compound, space group, system, method, result
tetragonal Rb2ZnSnTe4, I-42m, on the lattice of Rb2CdSnTe4, PBEsol, average nearest-neighbour interatomic distance 2.966 Å; average nearest-neighbor distance at the 4-coordinate Zn site 2.720 Å
CsK2MnSe4, I-42m, spins 120° spiral, PBEsol, average nearest-neighbour interatomic distance 2.638 Å
monoclinic BaCaCo2O8, C2, on the lattice of BaCaIr2O8, r2SCAN, average nearest-neighbour interatomic distance 1.929 Å; average nearest-neighbor distance at the 6-coordinate Co site 1.887 Å
rock-salt ZrN, Fm-3m, +2.25% shear strain between [001] and [110], r2SCAN, average nearest-neighbour interatomic distance 2.294 Å; shortest center-to-vertex distance in the Zr coordination polyhedron 2.294 Å; maximum distance from Zr to its first-shell neighbors 2.294 Å